First-principles data

According to rVV10, hexagonal MoVS$_{2}$Se$_{2}$ (#187) has a magnetic moment of 0.14 Bohr magnetons per atom.
At the vdW-DF2 level, tetragonal La$_{6}$MnZnN$_{2}$ (#139) (-1.2% biaxial strain parallel to (110)) shows a magnetic moment of 0.33 Bohr magnetons per atom.
At the r2SCAN level, tetragonal Rh$_{3}$CuNi$_{4}$ (#123) shows a magnetic moment of 0.75 Bohr magnetons per atom.
At the HSEsol level, tetragonal RhNi$_{2}$Sn (#123) shows a magnetic moment of 0.29 Bohr magnetons per atom.
At the LAK level, cubic Cu$_{3}$Ni (#221) (lattice fixed to that of Cu$_{3}$Al) shows a magnetic moment of 0.04 Bohr magnetons per atom.
At the HISS level, monoclinic Zr$_{4}$VWN$_{6}$ (#12) (remark: not the ground state) shows a magnetic moment of 0.22 Bohr magnetons per atom.
According to HSE06, tetragonal PdNiCuSi (#119) (lattice fixed to that of PdNiCuGa) has a magnetic moment of 0.12 Bohr magnetons per atom.
At the HSE06 level, trigonal VPtS$_{3}$Te (#156) shows a magnetic moment of 0.23 Bohr magnetons per atom.